Computed values

Q: What does r²SCAN ΔSCF on r²SCAN+rVV10 geometries give for a surface Al atom (bonded to 3 O, and to N of the adsorbate; 0.7 Å below the adsorbate-free surface's top heavy atom) beside intact adsorbed NH on amorphous Al2O3 with 7.2 OH per nm² (coverage 0.90 per nm²) (remark: one small patch, and a learned potential made the glass; the surface is metastable, as it has a lower form; its calibration, in a metal, may not carry over; at best metastable, as a reacted form is lower; a bond of the surface opens)?
A: The BE(Al 2p3/2) relative to E_vac of the surface prior to adsorption (single-line experimental calibration) is 79.24 eV.